Calculated properties

ordered Sn$_{0.5}$Ge$_{0.25}$Si$_{0.25}$ (R3m) (+1.2% (0001) biaxial strain) was studied in PBE, where its unit-cell parameter a equals 4.397 Å, its lattice constant c equals 21.15 Å, its calculated density equals 4.757 g cm⁻³, its average nearest-neighbor distance ⟨d$_{NN}$⟩ equals 2.658 Å, its minimum first-shell distance around Sn equals 2.635 Å and its longest center-to-vertex distance in the Sn coordination polyhedron equals 2.692 Å.

titanium(III) oxyfluoride (TiOF) (R$\bar{3}$m) (+0.5% (0001) biaxial strain) was studied in AM05, where its average DOS within approximately ±0.2 eV of the Fermi level equals 0.743 states/eV per atom, its spin polarisation of the electronic states near the Fermi level equals 90.79 % and its largest atomic spin magnetic moment equals 0.913 μB.

Within LDA, ordered GeS$_{0.5}$Se$_{0.25}$Te$_{0.25}$ (Pm) (+1% (001) biaxial strain) is found to have a m$_{e}$* of 0.23 mₑ.

diantimony tritelluride (Sb$_{2}$Te$_{3}$) (Pnma) (uniaxial strain ∥ [001]: +1.2%) was studied in PBE+D3(BJ) (remark: doubtful: the k-points may have missed a band edge, or a crossing of bands), where its m$_{e}$* equals 0.09 mₑ.